DFT results

- alpha-quartz SiO2 (P3221), complex of hafnium incorporated on the silicon sublattice and an oxygen-site vacancy (Hf_Si–V_O), total spin moment of 0 μB in the +2 charge state and 1 μB in the +1 charge state, with a metastable structure in the +2 charge state: r²SCAN (remark: a lower electronic state was found; one charge is never the lowest (negative U); such energies were too low in their lab check) vertical emission energy for radiative capture of an electron by the defect in charge state +2 2.48 eV, vertical valence-band-to-defect transition energy, initial charge +2 4.13 eV
- HfO2 (Pca21), Lu on Hf's site, net spin 2 μB at charge +1 and 1 μB at charge 0: HISS (remark: the same atoms are lower as another defect; such values missed their lab check) vertical emission energy for radiative capture of an electron by the defect in charge state +1 4.67 eV, vertical valence-band-to-defect transition energy, initial charge +1 2.30 eV